First-principles data

Q: What does AK13 give for RbNaTeCl₆ (P312)?
A: The relative permittivity εr (electronic contribution, averaged over directions) is 2.511, the long-wavelength refractive index n∞ averaged over polarisation directions is 1.585 and the ne − no is -0.045.

Q: What does PBEsol give for BaHN (Cmcm)?
A: The relative permittivity εr (electronic contribution, averaged over directions) is 4.821 and the long-wavelength refractive index n∞ averaged over polarisation directions is 2.196.

Q: What does r2SCAN give for CdAlInSeTe₃ (P1)?
A: The relative permittivity εr (electronic contribution, averaged over directions) is 7.365 and the long-wavelength refractive index n∞ averaged over polarisation directions is 2.714.

Task: estimate the PBEsol result for Mg3Zn3SSe2Te3 (Pm) (remark: doubtful).
Answer: relative permittivity εr (electronic contribution, averaged over directions) 6.591 and long-wavelength refractive index n∞ averaged over polarisation directions 2.567

Q: What does PBEsol give for Y4S4TeSe (C2/m)?
A: The relative permittivity εr (electronic contribution, averaged over directions) is 6.885 and the long-wavelength refractive index n∞ averaged over polarisation directions is 2.624.

Task: estimate the r2SCAN+D3(BJ) result for CdBeZn2S4 (P3m1) (+2.25% shear strain between [1-100] and [0001]).
Answer: relative permittivity εr (electronic contribution, averaged over directions) 5.328 and long-wavelength refractive index n∞ averaged over polarisation directions 2.308

Q: What does r2SCAN+D3(BJ)-ATM give for Li2TiF6 (P-31m)?
A: The relative permittivity εr (electronic contribution, averaged over directions) is 2.472, the long-wavelength refractive index n∞ averaged over polarisation directions is 1.572 and the ne − no is 0.013.

Task: estimate the r2SCAN result for Na₃Li₂InO₄ (C2).
Answer: relative permittivity εr (electronic contribution, averaged over directions) 3.154 and long-wavelength refractive index n∞ averaged over polarisation directions 1.776

Task: estimate the r2SCAN+D3(BJ) result for MgCd4TeS4 (Imm2) (remark: doubtful).
Answer: relative permittivity εr (electronic contribution, averaged over directions) 5.469 and long-wavelength refractive index n∞ averaged over polarisation directions 2.339

Task: estimate the r2SCAN result for Li₂SrO₂ (P-3m1).
Answer: relative permittivity εr (electronic contribution, averaged over directions) 3.176, long-wavelength refractive index n∞ averaged over polarisation directions 1.782 and ne − no -0.032

Q: What does r2SCAN give for MgCdS2 (Cm)?
A: The relative permittivity εr (electronic contribution, averaged over directions) is 4.513 and the long-wavelength refractive index n∞ averaged over polarisation directions is 2.124.

Task: estimate the AK13 result for SnHfSiGeO₇ (P1).
Answer: relative permittivity εr (electronic contribution, averaged over directions) 3.691 and long-wavelength refractive index n∞ averaged over polarisation directions 1.921

Q: What does r2SCAN give for Cs₄RbCuO₂Se (P4/mmm) (remark: doubtful)?
A: The relative permittivity εr (electronic contribution, averaged over directions) is 3.341 and the long-wavelength refractive index n∞ averaged over polarisation directions is 1.828.

Task: estimate the PBEsol result for LiSiNO (Pmmn) (on the lattice of LiTiNO).
Answer: relative permittivity εr (electronic contribution, averaged over directions) 4.559 and long-wavelength refractive index n∞ averaged over polarisation directions 2.135

Task: estimate the PBEsol result for NaLi₂LaSb₂ (P-3m1) (remark: doubtful).
Answer: relative permittivity εr (electronic contribution, averaged over directions) 14.37 and long-wavelength refractive index n∞ averaged over polarisation directions 3.791

Task: estimate the PBEsol result for CaSnPb₃S₅ (Imm2) (remark: doubtful).
Answer: relative permittivity εr (electronic contribution, averaged over directions) 15.21 and long-wavelength refractive index n∞ averaged over polarisation directions 3.900

Task: estimate the r2SCAN+D3(BJ) result for KAgF₂ (P6₃/mmc) (+3% (11-20) biaxial strain, out-of-plane dimension fixed).
Answer: relative permittivity εr (electronic contribution, averaged over directions) 2.517 and long-wavelength refractive index n∞ averaged over polarisation directions 1.587

Q: What does PBEsol give for Ta2O5 (Cmmm) (+4.5% shear strain between [001] and [100])?
A: The relative permittivity εr (electronic contribution, averaged over directions) is 5.529 and the long-wavelength refractive index n∞ averaged over polarisation directions is 2.351.
Experiment gives unstrained Ta2O5 (phase not stated) an electronic permittivity of 4.84 (from refractive index squared) and a refractive index of 2.24 (single crystal, at 514.5 nm).

Q: What does r2SCAN+D4 give for ordered KBa₀.₅Sr₀.₅I₃ (R3)?
A: The relative permittivity εr (electronic contribution, averaged over directions) is 2.904, the long-wavelength refractive index n∞ averaged over polarisation directions is 1.704 and the ne − no is 0.000.

Task: estimate the AK13 result for wurtzite-kesterite silver zinc tin sulfide.
Answer: relative permittivity εr (electronic contribution, averaged over directions) 5.476 and long-wavelength refractive index n∞ averaged over polarisation directions 2.340

Task: estimate the r2SCAN+D3(BJ) result for Si2S3O (C2).
Answer: relative permittivity εr (electronic contribution, averaged over directions) 4.099 and long-wavelength refractive index n∞ averaged over polarisation directions 2.025

Task: estimate the SG4 result for ordered Ba₀.₂₅Sr₀.₅Ca₀.₂₅Se₀.₇₅S₀.₂₅ (Pm).
Answer: relative permittivity εr (electronic contribution, averaged over directions) 5.408 and long-wavelength refractive index n∞ averaged over polarisation directions 2.325

Q: What does r2SCAN+D3(BJ)-ATM give for RbTaF₆ (rubidium hexafluorotantalate) (Fm-3m) (uniaxial [001] strain of +2%)?
A: The relative permittivity εr (electronic contribution, averaged over directions) is 1.652, the long-wavelength refractive index n∞ averaged over polarisation directions is 1.285 and the ne − no is -0.002.

Q: What does PBEsol give for BeZnTe₂ (R3m) (remark: doubtful: it relaxed to a cell whose proportions differ from the given one's by over 8%)?
A: The relative permittivity εr (electronic contribution, averaged over directions) is 8.223, the long-wavelength refractive index n∞ averaged over polarisation directions is 2.868 and the ne − no is 0.031.

Task: estimate the N12 result for InPS₂Se₂ (P1).
Answer: relative permittivity εr (electronic contribution, averaged over directions) 6.039 and long-wavelength refractive index n∞ averaged over polarisation directions 2.458

Task: estimate the LDA result for YOBr (P4/nmm) (on the lattice of LaOBr).
Answer: relative permittivity εr (electronic contribution, averaged over directions) 4.443, long-wavelength refractive index n∞ averaged over polarisation directions 2.108 and ne − no -0.137

Q: What does PBEsol give for cotunnite-type zirconium dioxide (Pnma)?
A: The relative permittivity εr (electronic contribution, averaged over directions) is 6.279 and the long-wavelength refractive index n∞ averaged over polarisation directions is 2.506.
Experimentally, ZrO2 (phase not stated) has an electronic permittivity of 4.84 and a refractive index of 2.2 (average index).

Q: What does r2SCAN give for ordered Si₀.₇₅Ge₀.₂₅O₂ (P-4)?
A: The relative permittivity εr (electronic contribution, averaged over directions) is 2.266, the long-wavelength refractive index n∞ averaged over polarisation directions is 1.505 and the ne − no is 0.009.

Q: What does r2SCAN+D3(BJ)-ATM give for CaYAgTe3 (Cmcm) (remark: doubtful)?
A: The relative permittivity εr (electronic contribution, averaged over directions) is 8.616 and the long-wavelength refractive index n∞ averaged over polarisation directions is 2.935.

Q: What does PBEsol give for Sr₂CaB₂O₆ (C2/m)?
A: The relative permittivity εr (electronic contribution, averaged over directions) is 3.287 and the long-wavelength refractive index n∞ averaged over polarisation directions is 1.813.

Q: What does PBEsol give for Cd₆S₄TeSe (Cm) (remark: doubtful)?
A: The relative permittivity εr (electronic contribution, averaged over directions) is 6.998 and the long-wavelength refractive index n∞ averaged over polarisation directions is 2.645.

Task: estimate the r2SCAN+D3(BJ)-ATM result for ordered AgAlS₀.₅Se₁.₅ (C2).
Answer: relative permittivity εr (electronic contribution, averaged over directions) 5.898 and long-wavelength refractive index n∞ averaged over polarisation directions 2.429